First-principles data

| Compound | Space group | Case | Method | Cell length a [Å] | Cell length c [Å] | D_calc [g/cm3] | Average distance from each atom to its closest neighbor [Å] | Shortest Te–neighbor distance in the first coordination shell [Å] | First-shell Te bond distance (max.) [Å] |
|---|---|---|---|---|---|---|---|---|---|
| tetragonal magnesium cadmium mercury telluride MgCd2Hg2Te5 | I-4m2, #119 | +1% uniaxial deformation along [001] | HSE06 hybrid DFT | 4.614 | 32.97 | 6.097 | 2.830 | 2.802 | 2.847 |